First-principles data

Pa3NbS4 in Pm-3m, no. 221 by DFT (r2SCAN) → net magnetic moment μ 0.18 Bohr magnetons per atom
Ge4SbAsTe4 in R-3m, no. 166 by r2SCAN+rVV10 → net magnetic moment μ 0.00 Bohr magnetons per atom
Rb2LiScBr6 in Fm-3m, no. 225 by diffusion Monte Carlo on cohesion (with LDA's fixed nodes, against r2SCAN) → ΔE_coh (DMC − DFT) 0.15 eV/atom
CaMnO2 in R-3m, no. 166 by r2SCAN+U → mean atomic volume 12.3 Å^3/atom
MnCrO3(OH) in Pm, no. 6 by r2SCAN+U → E_f -1.87 eV/atom
Ti4C2N in P2/c, no. 13, ion: Cu, by: interstitial by the learned potential PET-MAD (on structures that it relaxed and DFT didn't) → MLIP-predicted E_m(Cu_i) 1.73 eV
Cd2Ni3F12 in R-3, no. 148 by r2SCAN+U → mean atomic volume 12.4 Å^3/atom
K3U4O12 in P4mm, no. 99 by DFT (r2SCAN) → density 6.73 g/cm3, ΔE vs. competing phases 19 meV per atom, crystal binding energy relative to isolated atoms 6.28 eV/atom
BaNiSb2 in Pmma, no. 51 by DFT (r2SCAN) → density 5.81 g/cm3, ΔE vs. competing phases 169 meV per atom, crystal binding energy relative to isolated atoms 3.52 eV/atom, density of states at the Fermi level 0.04 per eV per atom
KNaPdF4 in Pmmm, no. 47 by r2SCAN+rVV10 → net magnetic moment μ 0.00 Bohr magnetons per atom
TiMo2N2 in P-3m1, no spin by DFT (r2SCAN) → shear elastic modulus 140 GPa, Young's modulus of elasticity 365 GPa
SmRhSe in F-43m by DFT (PBE) → E_f -1.05 eV/atom
NaLi5(CO3)3 in C2 by hybrid DFT (HSE06) → mean atomic volume 10.5 Å^3/atom
niobia in C2/m, no. 12 by DFT (r2SCAN) → E_f -2.86 eV/atom [lab value: Nb2O5 (phase not stated): formation enthalpy -463.2 kcal/mol (298 K)]
Cs2PdAs2 in Cmcm, no. 63 by HSEsol → theoretical VBM–CBM gap 1.41 eV
Mo3S3Br in R-3, no. 148 by DFT (r2SCAN) → density 5.53 g/cm3, crystal binding energy relative to isolated atoms 4.68 eV/atom, density of states at the Fermi level 0.635 per eV per atom